Computed values

We ran r2SCAN on Cu2SiO3 (Cmc21) and found that its mean Bader charge on copper atoms is 0.64 e, its mean Bader charge on silicon atoms is 3.34 e and its mean Bader charge on oxygen atoms is -1.54 e. We ran r2SCAN on Dy2Ni2Sn (P4/mbm) and found that its mean Bader charge on dysprosium atoms is 1.44 e, its mean Bader charge on nickel atoms is -1.02 e and its mean Bader charge on tin atoms is -0.83 e. We ran r2SCAN on ErRh2B2C (I4/mmm) and found that its mean Bader charge on erbium atoms is 1.87 e, its mean Bader charge on rhodium atoms is -0.50 e, its mean Bader charge on boron atoms is 0.78 e and its mean Bader charge on carbon atoms is -2.43 e. We ran r2SCAN+rVV10 on SrLaAgSeS2 (Cmcm) and found that its mean Bader charge on silver atoms is 0.15 e, its mean Bader charge on strontium atoms is 1.56 e, its mean Bader charge on lanthanum atoms is 1.87 e, its mean Bader charge on selenium atoms is -1.11 e and its mean Bader charge on sulfur atoms is -1.23 e. When Ba2Pt3Zn (Pmm2) is calculated with r2SCAN, the mean Bader charge on barium atoms is 1.34 e, the mean Bader charge on platinum atoms is -0.94 e and the mean Bader charge on zinc atoms is 0.15 e. When YCu2In (Pmma) is calculated with r2SCAN, the mean Bader charge on yttrium atoms is 1.60 e, the mean Bader charge on copper atoms is -0.45 e and the mean Bader charge on indium atoms is -0.69 e. We ran r2SCAN+rVV10 on KInSiSe3 (P-1) and found that its mean Bader charge on potassium atoms is 0.83 e, its mean Bader charge on indium atoms is 0.57 e, its mean Bader charge on silicon atoms is 2.20 e and its mean Bader charge on selenium atoms is -1.20 e. When ZnInON (Pmc21) is calculated with r2SCAN, the mean Bader charge on zinc atoms is 1.16 e, the mean Bader charge on indium atoms is 1.65 e, the mean Bader charge on oxygen atoms is -1.29 e and the mean Bader charge on nitrogen atoms is -1.53 e. When Sr2RhTeO6 (C2/m) is calculated with r2SCAN, the mean Bader charge on strontium atoms is 1.62 e, the mean Bader charge on rhodium atoms is 0.93 e, the mean Bader charge on tellurium atoms is 3.32 e and the mean Bader charge on oxygen atoms is -1.25 e. We ran r2SCAN on Y3Co3Ru (Cmcm) and found that its mean Bader charge on yttrium atoms is 1.50 e, its mean Bader charge on cobalt atoms is -1.06 e and its mean Bader charge on ruthenium atoms is -1.32 e. When VAsO2 (C2/m) is calculated with r2SCAN+U, the mean Bader charge on vanadium atoms is 1.92 e, the mean Bader charge on arsenic atoms is 0.63 e and the mean Bader charge on oxygen atoms is -1.27 e. We ran r2SCAN on La2Y3Ga4 (P21/c) and found that its mean Bader charge on lanthanum atoms is 1.33 e, its mean Bader charge on yttrium atoms is 1.51 e and its mean Bader charge on gallium atoms is -1.79 e. We ran r2SCAN on LuZrSb (I4/mmm) and found that its mean Bader charge on lutetium atoms is 1.43 e, its mean Bader charge on zirconium atoms is 0.57 e and its mean Bader charge on antimony atoms is -2.00 e. We ran r2SCAN on Ba2Zn4Ga3Ge (P-4m2) and found that its mean Bader charge on barium atoms is 1.21 e, its mean Bader charge on zinc atoms is -0.17 e, its mean Bader charge on gallium atoms is -0.39 e and its mean Bader charge on germanium atoms is -0.59 e. When C15H14CoN2O4 (P-1) is calculated with r2SCAN+rVV10, the mean Bader charge on nitrogen atoms is -1.32 e, the mean Bader charge on hydrogen atoms is 0.07 e, the mean Bader charge on cobalt atoms is 1.42 e, the mean Bader charge on carbon atoms is 0.36 e and the mean Bader charge on oxygen atoms is -1.27 e. We ran r2SCAN on HfZr2PdCu2Al3 (Amm2) and found that its mean Bader charge on hafnium atoms is 1.49 e, its mean Bader charge on zirconium atoms is 1.49 e, its mean Bader charge on palladium atoms is -3.16 e, its mean Bader charge on copper atoms is -2.24 e and its mean Bader charge on aluminum atoms is 1.06 e.